Computed values

| Crystal | Space group | System | Functional | Plasma frequency ω_p of the free electrons [eV] |
|---|---|---|---|---|
| N3Nb2 | Immm | - | r²SCAN, from the optical spectrum | 3.00 |
| CClY | C2/m | - | r²SCAN+rVV10, from the optical spectrum | 2.62 |
| nickel diantimonide | Pa-3 | - | r²SCAN, from the optical spectrum | 2.76 |
| ZrVP | Pnma | - | r²SCAN, from the optical spectrum | 2.77 |
| CaZn2 | Imma | - | r²SCAN, from the optical spectrum | 4.69 |
| B2 CaPd | - | - | r²SCAN, from the optical spectrum | 4.81 |
| CaNiN | P4/mmm | wavelength: 633, thickness: 10 | PBEsol, from the optical spectrum | 4.69 |
| Br2FPd | Immm | - | r²SCAN+rVV10, from the optical spectrum | 3.32 |
| BaGaSn | P3m1 | - | r²SCAN, from the optical spectrum | 3.26 |
| In2Mg | I41/amd | - | r²SCAN, from the optical spectrum | 7.52 |
| MoTc2Zr | Fm-3m | wavelength: 633, thickness: 10 | PBEsol, from the optical spectrum | 4.20 |
| tugarinovite (molybdenum dioxide) | - | - | r²SCAN, from the optical spectrum | 2.44 |
| Pb2Pd | Fm-3m | wavelength: 633, thickness: 10 | PBE, from the optical spectrum | 6.99 |
| KO5Ta2 | I41/amd | - | r²SCAN, from the optical spectrum | 3.22 |
| LiCuSb | F-43m | - | r²SCAN, from the optical spectrum | 6.67 |
| Al2CaNi2 | I4/mmm | wavelength: 555, thickness: 10 | PBEsol, from the optical spectrum | 5.67 |
| CuKTe2 | P4/nmm | wavelength: 633, thickness: 10 | r²SCAN, from the optical spectrum | 5.30 |
| Sr2Pd2Al | Fdd2 | - | r²SCAN, from the optical spectrum | 2.48 |
| Ti3CSb | Cmcm | wavelength: 633, thickness: 10 | PBEsol, from the optical spectrum | 2.96 |
| In2SbTe | P4/mmm | - | r²SCAN, from the optical spectrum | 5.97 |
| Na2Ta3O6 | P-62m | - | r²SCAN+rVV10, from the optical spectrum | 2.32 |
| In2MgSn2 | C2/m | - | r²SCAN, from the optical spectrum | 7.95 |
| CoH4Li4 | I4/m | - | r²SCAN+rVV10, from the optical spectrum | 2.84 |
| ordered Ba0.5Ca0.5AcTe2 | R-3m | - | r²SCAN+rVV10, from the optical spectrum | 3.76 |
| Ba5Nb8O18 | P4/mmm | - | r²SCAN, from the optical spectrum | 3.49 |
| Ca2Mg2Zn | I4/mmm | wavelength: 250, thickness: 10 | PBEsol, from the optical spectrum | 5.16 |
| Sc2HfSe4 | P21/m | wavelength: 633, thickness: 200 | r²SCAN+rVV10, from the optical spectrum | 2.12 |
| BiSn2Te2 | R-3m | - | r²SCAN, from the optical spectrum | 6.63 |
| BaCu2 | P6/mmm | - | r²SCAN, from the optical spectrum | 4.12 |
| BiPtS | P213 | - | r²SCAN, from the optical spectrum | 2.94 |
| LiRuIn2 | Fm-3m | - | r²SCAN, from the optical spectrum | 6.08 |
| As2Cu | Pa-3 | - | r²SCAN, from the optical spectrum | 5.13 |